Simulation summary

| crystal | symmetry | theory | largest atomic moment [μB] | magnetisation [T] | size of the spin polarisation at Fermi level [%] | lead of parallel spins over the best other order [meV per magnetic atom] |
|---|---|---|---|---|---|---|
| VTeF2 | I41/amd | r²SCAN+U | 1.62 | 0.27 | 99 | 10.1 |